When LaYIr2B2N2 (P4mm) is calculated with r2SCAN meta-GGA, the reflectance at a wavelength of 450 nm is 36 %, the reflectance at a wavelength of 550 nm is 33 %, the reflectance at a wavelength of 633 nm is 39 % and the reflectance at a wavelength of 650 nm is 40 %. When Zr₆RuAs₂ (P-62m, #189) is calculated with r2SCAN meta-GGA, the reflectance at a wavelength of 450 nm is 51 %, the reflectance at a wavelength of 550 nm is 54 %, the reflectance at a wavelength of 633 nm is 57 % and the reflectance at a wavelength of 650 nm is 58 %. When Pd5Cu2Ga (Pbam) is calculated with r2SCAN meta-GGA, the reflectance at a wavelength of 450 nm is 55 %, the reflectance at a wavelength of 550 nm is 58 %, the reflectance at a wavelength of 633 nm is 62 % and the reflectance at a wavelength of 650 nm is 63 %. When Mg₁₄GaSn (Amm2, #38) is calculated with r2SCAN meta-GGA, the reflectance at a wavelength of 450 nm is 88 %, the reflectance at a wavelength of 550 nm is 88 %, the reflectance at a wavelength of 633 nm is 87 % and the reflectance at a wavelength of 650 nm is 87 %.